DFT results

Q: What does HSE06 give for BaGaH5 (P21, no. 4) (remark: doubtful: it includes the strain energy of another functional's geometry)?
A: The formation energy is -0.30 eV atom⁻¹.

Q: What does OFR2 give for GeTa3C3Sn (Amm2, no. 38) (remark: doubtful: it includes the strain energy of another functional's geometry)?
A: The formation energy is 0.29 eV atom⁻¹.

Q: What does r²SCAN+SOC give for CaMg6La (P-6m2, no. 187) (remark: doubtful: it includes the strain energy of another functional's geometry)?
A: The formation energy is -0.06 eV atom⁻¹.

Task: estimate the MACE-MPA-0+D3(BJ) (machine-learned potential) result for ordered ZnSe0.4Te0.6 (R3m, no. 160).
Answer: formation energy -0.48 eV atom⁻¹

Q: What does SCAN+rVV10 give for Sr2Ru4Ge2AsP (Amm2, no. 38)?
A: The formation energy is -0.76 eV atom⁻¹.

Task: estimate the HSE06 result for MgPb3S4 (C2/m, no. 12).
Answer: formation energy -0.78 eV atom⁻¹

Task: estimate the HSE06 result for Cu8Ag (I4/mmm, no. 139).
Answer: formation energy 0.03 eV atom⁻¹

Task: estimate the HSE06 result for SrNb2Pt2 (I4/mmm, no. 139).
Answer: formation energy -0.34 eV atom⁻¹

Task: estimate the WC result for ordered Ti0.75Hf0.25 (Amm2, no. 38) (remark: doubtful: it includes the strain energy of another functional's geometry).
Answer: formation energy 0.05 eV atom⁻¹

Q: What does PBEsol give for CoNi3Al2 (P2/m, no. 10)?
A: The formation energy is -0.41 eV atom⁻¹.

Task: estimate the SevenNet-0 (machine-learned potential) result for V3Pd6ZnCd2 (Cmmm) (remark: doubtful: it relaxed to a cell whose proportions differ from the given one's by over 8%).
Answer: formation energy -0.30 eV atom⁻¹

Q: What does HSE06 give for Ba2Ag2SO3 (Fmmm, no. 69)?
A: The formation energy is -1.17 eV atom⁻¹.